Calculated properties

ZrTiGe2Sb2 (P4mm); r²SCAN; E_form -0.5 eV atom⁻¹
TaV3Si2C2 (P3m1); WC (remark: doubtful: it includes the strain energy of another functional's geometry); E_form -0.6 eV atom⁻¹
Ga3AlPAs3 (Pmm2); PET-OMAD-S (machine-learned potential); E_form -0.4 eV atom⁻¹
Al2GeTe (I-42d); r²SCAN; E_form -0.3 eV atom⁻¹
TaCu3 (Fm-3m); RPA@r2SCAN; E_form 0.1 eV atom⁻¹
K5AuBi2 (R-3m); LDA (remark: doubtful: it includes the strain energy of another functional's geometry); E_form -0.4 eV atom⁻¹
Y2S3 (P-3m1); RPA@r2SCAN (remark: doubtful: it includes the strain energy of another functional's geometry); E_form -2.4 eV atom⁻¹; vs observed: Y2S3 (P21/m): formation enthalpy = -1180 kJ/mol (298 K)
Cs2Rb2AuI3 (Cmmm); r²SCAN; E_form -1.5 eV atom⁻¹